orthorhombic UZnO4 (Imma)
functional: r²SCAN
calculated direct gap E_g^dir: 2.14 eV

YB3O6 (Ibam)
functional: HSE
calculated electronic band gap: 6.9 eV

Fe2PtSi (F-43m)
functional: r²SCAN
volume: 13 Å³/atom

Hf2Ni2InSb (I-42d)
functional: HSE
calculated electronic band gap: 0.5 eV

Na2Ni2N (P4/mmm)
functional: r²SCAN
remark: the magnetic order is undecided
net magnetic moment μ: 0.0 μ_B/atom

Ta3Ir4Al2Sb3 (Fmm2)
functional: r2SCAN+rVV10
volume: 19 Å³/atom

trigonal CdTe3(10-11) surface (P-3m1)
functional: r2SCAN+D4
remark: perhaps lowered by a distortion
specific surface energy: 0.1 J/m2

tetragonal Nd2Si2O7 (P4_12_12)
functional: r²SCAN
remark: 4f levels left out
calculated electronic band gap: 5.2 eV

trigonal Cu3PO4 (P-3m1)
functional: r²SCAN
Wulff shape elongation: 1
flatness of the equilibrium crystal habit: 2.01
percentage of total facet area from the dominant form in the equilibrium morphology: 52 %
Wulff-averaged surface energy: 0.28 J/m2
formation energy E_f of 5 nm NPs: -1.227 eV atom⁻¹
sphericity of the equilibrium crystal shape: 0.79

monoclinic AlSc5Lu6O18 (Cm)
functional: r2SCAN0
crystal density: 7.03 g cm⁻³
E_compound − E_competing phases: 51 meV per atom

rhombohedral Th2GeTe (R-3m)
functional: GGA-PBEsol
bulk modulus: 87 GPa

tetragonal Pd2CsAs2 (I4/mmm)
functional: r²SCAN
formation enthalpy: -0.5 eV atom⁻¹

K2CaSnO4 (I-4)
functional: HSE
calculated direct gap E_g^dir: 4.38 eV
crystal density: 3.20 g cm⁻³
E_compound − E_competing phases: 40 meV per atom

cubic Fe8Mn3Si5 (Pm-3m)
functional: r²SCAN
crystal density: 7.35 g cm⁻³
E_compound − E_competing phases: 86 meV per atom
E_coh per atom: 4.61 eV atom⁻¹
electronic density of states at the Fermi level N(E_F): 0.36 per eV per atom

monoclinic Ta7Sn3O20 (C2/c)
functional: GGA-PBEsol
formation enthalpy: -2.5 eV atom⁻¹

monoclinic Hf7Sr16TeO32 (Pm), treated as non-magnetic
functional: PBE0
calculated electronic band gap: 3.9 eV

cubic Au3CuSc4 (Im-3m)
functional: r²SCAN
calculated electronic band gap: 0.0 eV

trigonal BiTe (P-3m1)
functional: GGA-PBEsol
net magnetic moment μ: 0.0 μ_B/atom

cubic Hf7Mg8PbF48 (Fm-3m)
functional: r²SCAN
volume: 16 Å³/atom

Ba4Pt4CdZn2In (P222)
functional: GGA-PBEsol
volume: 25 Å³/atom

trigonal Y2Ca6O9(2-1-12) surface (P-31m)
functional: r²SCAN
VBM depth below vacuum: 4.5 eV

orthorhombic CuSi2P3 (Imm2), neutral copper vacancy (V_Cu), Cu-rich conditions
functional: r²SCAN
formation energy: 1.1 eV

tetragonal Al4Ra (I4/mmm)
functional: r²SCAN
shear modulus: 36 GPa
E: 88 GPa

RbK4Ba3Bi4Hf4O24 (P-43m)
functional: r²SCAN
formation enthalpy: -2.3 eV atom⁻¹